Within r²SCAN, tetragonal ZnIn₄ [I4/m, #87] is found to have an interband part of Im ε(ω) at a photon energy of 3 eV of 3.5 and an interband part of Im ε(ω) at a photon energy of 5 eV of 0.74. Within r²SCAN, hexagonal Zr₅Ge₃ [P6₃/mcm, #193] is found to have an interband part of Im ε(ω) at a photon energy of 3 eV of 13 and an interband part of Im ε(ω) at a photon energy of 5 eV of 12. Within r²SCAN, orthorhombic AgAu₃Zn₈ [Fmmm, #69] is found to have an interband part of Im ε(ω) at a photon energy of 3 eV of 9.4 and an interband part of Im ε(ω) at a photon energy of 5 eV of 4.2. Within r²SCAN, cubic ordered Zr₀.₅Ti₀.₅Co [Fm3̄m, #225] is found to have an interband part of Im ε(ω) at a photon energy of 3 eV of 19 and an interband part of Im ε(ω) at a photon energy of 5 eV of 11. Within r2SCAN+rVV10, tetragonal Y₅IrTe₄ [I4/mmm, #139] is found to have an interband part of Im ε(ω) at a photon energy of 3 eV of 9.2 and an interband part of Im ε(ω) at a photon energy of 5 eV of 10. Within r²SCAN, monoclinic Ag₆SF₅ [C2/m, #12] is found to have an interband part of Im ε(ω) at a photon energy of 0.5 eV of 5.2, an interband part of Im ε(ω) at a photon energy of 0.75 eV of 1.9, an interband part of Im ε(ω) at a photon energy of 1 eV of 2.2, an interband part of Im ε(ω) at a photon energy of 1.25 eV of 3.3, an interband part of Im ε(ω) at a photon energy of 1.5 eV of 2.4 and an interband part of Im ε(ω) at a photon energy of 2 eV of 2.7. Within r²SCAN, rhombohedral Hf₂ZnAl₃ [R3̄m, #166] is found to have an interband part of Im ε(ω) at a photon energy of 3 eV of 20 and an interband part of Im ε(ω) at a photon energy of 5 eV of 12. tetragonal NbCrPt₂ [P4/mmm, #123] was studied in r²SCAN, where its interband part of Im ε(ω) at a photon energy of 0.5 eV equals 32, its interband part of Im ε(ω) at a photon energy of 0.75 eV equals 31, its interband part of Im ε(ω) at a photon energy of 1 eV equals 34, its interband part of Im ε(ω) at a photon energy of 1.25 eV equals 37, its interband part of Im ε(ω) at a photon energy of 1.5 eV equals 28 and its interband part of Im ε(ω) at a photon energy of 2 eV equals 31. Within r²SCAN, cubic NaCeIrH₆ [F4̄3m, #216] is found to have an interband part of Im ε(ω) at a photon energy of 3 eV of 0.89 and an interband part of Im ε(ω) at a photon energy of 5 eV of 1.9. Within r2SCAN+rVV10, tetragonal Ba₂Pd₄AgBi₃ [P4̄m2, #115] is found to have an interband part of Im ε(ω) at a photon energy of 3 eV of 8.1 and an interband part of Im ε(ω) at a photon energy of 5 eV of 6.1. Ca2YIn3 [P4/mmm] was studied in r²SCAN, where its interband part of Im ε(ω) at a photon energy of 3 eV equals 8.9 and its interband part of Im ε(ω) at a photon energy of 5 eV equals 5.3. tetragonal La₂Pd₅P₂ [P4/mmm, #123] was studied in r²SCAN, where its interband part of Im ε(ω) at a photon energy of 3 eV equals 10 and its interband part of Im ε(ω) at a photon energy of 5 eV equals 9.9. orthorhombic RhGaGe₂ [Cmcm, #63] was studied in r²SCAN, where its interband part of Im ε(ω) at a photon energy of 3 eV equals 20 and its interband part of Im ε(ω) at a photon energy of 5 eV equals 14. rhombohedral PtTe [R3̄m, #166] was studied in r2SCAN+rVV10, where its interband part of Im ε(ω) at a photon energy of 0.5 eV equals 25, its interband part of Im ε(ω) at a photon energy of 0.75 eV equals 18, its interband part of Im ε(ω) at a photon energy of 1 eV equals 16, its interband part of Im ε(ω) at a photon energy of 1.25 eV equals 21, its interband part of Im ε(ω) at a photon energy of 1.5 eV equals 21 and its interband part of Im ε(ω) at a photon energy of 2 eV equals 24. tetragonal Y₂Nb₂Ge₂C [I4/mmm, #139] was studied in r²SCAN, where its interband part of Im ε(ω) at a photon energy of 0.5 eV equals 34, its interband part of Im ε(ω) at a photon energy of 0.75 eV equals 27, its interband part of Im ε(ω) at a photon energy of 1 eV equals 28, its interband part of Im ε(ω) at a photon energy of 1.25 eV equals 32, its interband part of Im ε(ω) at a photon energy of 1.5 eV equals 21 and its interband part of Im ε(ω) at a photon energy of 2 eV equals 15. Within r²SCAN, Mg6Pd2Pt [P-3m1] is found to have an interband part of Im ε(ω) at a photon energy of 3 eV of 7.2 and an interband part of Im ε(ω) at a photon energy of 5 eV of 3.7. Within r²SCAN, tetragonal HfTi₂InC [P4/mmm, #123] is found to have an interband part of Im ε(ω) at a photon energy of 3 eV of 19 and an interband part of Im ε(ω) at a photon energy of 5 eV of 8.4. Sc2RuGa3 [P63/mmc] was studied in r²SCAN, where its interband part of Im ε(ω) at a photon energy of 3 eV equals 16 and its interband part of Im ε(ω) at a photon energy of 5 eV equals 10. Within r²SCAN, rhombohedral LaFe₂Si [R3̄m, #166] is found to have an interband part of Im ε(ω) at a photon energy of 0.5 eV of 18, an interband part of Im ε(ω) at a photon energy of 0.75 eV of 36, an interband part of Im ε(ω) at a photon energy of 1 eV of 22, an interband part of Im ε(ω) at a photon energy of 1.25 eV of 24, an interband part of Im ε(ω) at a photon energy of 1.5 eV of 22 and an interband part of Im ε(ω) at a photon energy of 2 eV of 22. Within r²SCAN, trigonal BiPd₂Se₃ [P3̄m1, #164] is found to have an interband part of Im ε(ω) at a photon energy of 0.5 eV of 65, an interband part of Im ε(ω) at a photon energy of 0.75 eV of 42, an interband part of Im ε(ω) at a photon energy of 1 eV of 38, an interband part of Im ε(ω) at a photon energy of 1.25 eV of 36, an interband part of Im ε(ω) at a photon energy of 1.5 eV of 30 and an interband part of Im ε(ω) at a photon energy of 2 eV of 20. Mn4Co3Ni [P4/mmm] was studied in r²SCAN, where its interband part of Im ε(ω) at a photon energy of 3 eV equals 22 and its interband part of Im ε(ω) at a photon energy of 5 eV equals 7.1. hexagonal ScRh₆Sb₄ [P6̄m2, #187] was studied in r²SCAN, where its interband part of Im ε(ω) at a photon energy of 0.5 eV equals 33, its interband part of Im ε(ω) at a photon energy of 0.75 eV equals 32, its interband part of Im ε(ω) at a photon energy of 1 eV equals 23, its interband part of Im ε(ω) at a photon energy of 1.25 eV equals 21, its interband part of Im ε(ω) at a photon energy of 1.5 eV equals 23 and its interband part of Im ε(ω) at a photon energy of 2 eV equals 20. Within r²SCAN, tetragonal ordered In₀.₂Ga₀.₄Al₀.₄ [P4/mbm, #127] is found to have an interband part of Im ε(ω) at a photon energy of 0.5 eV of 191, an interband part of Im ε(ω) at a photon energy of 0.75 eV of 102, an interband part of Im ε(ω) at a photon energy of 1 eV of 67, an interband part of Im ε(ω) at a photon energy of 1.25 eV of 104, an interband part of Im ε(ω) at a photon energy of 1.5 eV of 53 and an interband part of Im ε(ω) at a photon energy of 2 eV of 18. Within r2SCAN+rVV10, orthorhombic SnTeSe [Pnma, #62] is found to have an interband part of Im ε(ω) at a photon energy of 3 eV of 15 and an interband part of Im ε(ω) at a photon energy of 5 eV of 7.0. Within r²SCAN, Ca2Pd3GaSi4 [P-4m2] is found to have an interband part of Im ε(ω) at a photon energy of 0.5 eV of 69, an interband part of Im ε(ω) at a photon energy of 0.75 eV of 45, an interband part of Im ε(ω) at a photon energy of 1 eV of 22, an interband part of Im ε(ω) at a photon energy of 1.25 eV of 23, an interband part of Im ε(ω) at a photon energy of 1.5 eV of 18 and an interband part of Im ε(ω) at a photon energy of 2 eV of 10. orthorhombic Y₂GaS [Cmcm, #63] was studied in r²SCAN, where its interband part of Im ε(ω) at a photon energy of 0.5 eV equals 29, its interband part of Im ε(ω) at a photon energy of 0.75 eV equals 35, its interband part of Im ε(ω) at a photon energy of 1 eV equals 27, its interband part of Im ε(ω) at a photon energy of 1.25 eV equals 24, its interband part of Im ε(ω) at a photon energy of 1.5 eV equals 16 and its interband part of Im ε(ω) at a photon energy of 2 eV equals 9.4. Within r²SCAN, hexagonal ordered V₂In₀.₅Ga₀.₅C [P6̄m2, #187] is found to have an interband part of Im ε(ω) at a photon energy of 0.5 eV of 33, an interband part of Im ε(ω) at a photon energy of 0.75 eV of 40, an interband part of Im ε(ω) at a photon energy of 1 eV of 24, an interband part of Im ε(ω) at a photon energy of 1.25 eV of 16, an interband part of Im ε(ω) at a photon energy of 1.5 eV of 16 and an interband part of Im ε(ω) at a photon energy of 2 eV of 24. orthorhombic Ca₃Ag₄Ge₄ [Immm, #71] was studied in r²SCAN, where its interband part of Im ε(ω) at a photon energy of 0.5 eV equals 47, its interband part of Im ε(ω) at a photon energy of 0.75 eV equals 35, its interband part of Im ε(ω) at a photon energy of 1 eV equals 22, its interband part of Im ε(ω) at a photon energy of 1.25 eV equals 15, its interband part of Im ε(ω) at a photon energy of 1.5 eV equals 9.8 and its interband part of Im ε(ω) at a photon energy of 2 eV equals 7.5. La2Rh3PdIn2 [P3m1] was studied in r²SCAN, where its interband part of Im ε(ω) at a photon energy of 3 eV equals 11 and its interband part of Im ε(ω) at a photon energy of 5 eV equals 7.3. Within r²SCAN, rhombohedral Ba₂Cu₁₂Zn₅ [R3̄m, #166] is found to have an interband part of Im ε(ω) at a photon energy of 3 eV of 7.4 and an interband part of Im ε(ω) at a photon energy of 5 eV of 4.9. Within r²SCAN, orthorhombic Zr₃SnS [Pnma, #62] is found to have an interband part of Im ε(ω) at a photon energy of 3 eV of 14 and an interband part of Im ε(ω) at a photon energy of 5 eV of 8.5. tetragonal Sr₄Zn₃In [I4/mmm, #139] was studied in r²SCAN, where its interband part of Im ε(ω) at a photon energy of 0.5 eV equals 76, its interband part of Im ε(ω) at a photon energy of 0.75 eV equals 45, its interband part of Im ε(ω) at a photon energy of 1 eV equals 21, its interband part of Im ε(ω) at a photon energy of 1.25 eV equals 13, its interband part of Im ε(ω) at a photon energy of 1.5 eV equals 12 and its interband part of Im ε(ω) at a photon energy of 2 eV equals 12.